Computed values

| Compound | Case | Theory | Remark | Result |
|---|---|---|---|---|
| a free-standing (100) film of 4 cation layers cut from polar orthorhombic (Pca21) ZrO2 | polar axis c, with 2 × (O replaced by 2 F) on each face per 26 Å² cell | r2SCAN+rVV10 | not checked against measurements | change from the bulk in the spacing between cation layers 1 and 2 (counted from the surface, mean of both faces) 0.9 %; change from the bulk in the spacing between cation layers 2 and 3 (counted from the surface, mean of both faces) -0.1 % |
| a free-standing (110) film of 8 cation layers cut from polar orthorhombic (Pca21) HfO2 | polar axis c, with 1 × (3 O replaced by 2 N) on each face per 36 Å² cell | r2SCAN+rVV10 | not checked against measurements | change from the bulk in the spacing between cation layers 1 and 2 (counted from the surface, mean of both faces) -15.1 %; change from the bulk in the spacing between cation layers 2 and 3 (counted from the surface, mean of both faces) 2.4 %; change from the bulk in the spacing between cation layers 3 and 4 (counted from the surface, mean of both faces) 0.4 %; change from the bulk in the spacing between cation layers 4 and 5 (counted from the surface, mean of both faces) -0.1 % |
| vacuum-separated Hf₀.₅Zr₀.₅O₂ (001) slab containing 6 cation planes and constructed from the non-centrosymmetric orthorhombic structure (space group Pca2_1) | polar axis along c, alternating Hf/Zr layers, uptake of 1 HF per 26 Å² on each face, face polarity labels taken from the as-cut slab | r2SCAN+rVV10 | not checked against measurements; the film left that phase as it relaxed, and what it became depends on the search | change from the bulk in the spacing between cation layers 1 and 2 (counted from the polarization's positive face) -8.7 %; change from the bulk in the spacing between cation layers 2 and 3 (counted from the polarization's positive face) 12.0 %; change from the bulk in the spacing between cation layers 3 and 4 (counted from the polarization's positive face) -8.9 %; change from the bulk in the spacing between cation layers 4 and 5 (counted from the polarization's positive face) 12.0 %; change from the bulk in the spacing between cation layers 5 and 6 (counted from the polarization's positive face) -8.7 % |
| freestanding anatase (I41/amd) TiO₂ (001) slab with 2 cation layers | clean slab | r2SCAN+rVV10 | this method missed its lab check | change from the bulk in the spacing between cation layers 1 and 2 (counted from the surface, mean of both faces) -5.3 % |
| free-standing θ-Al₂O₃(100) slab (C2/m) with 6 cation layers | indexed with a = 11.8 Å, b = 2.9 Å, c = 5.6 Å, (2×1) slab, each surface with 1 adsorbed NH₃ per 33 Å² | r2SCAN+rVV10 | not checked against measurements | change from the bulk in the spacing between cation layers 1 and 2 (counted from the surface, mean of both faces) 0.0 %; change from the bulk in the spacing between cation layers 2 and 3 (counted from the surface, mean of both faces) -0.6 %; change from the bulk in the spacing between cation layers 3 and 4 (counted from the surface, mean of both faces) 0.0 % |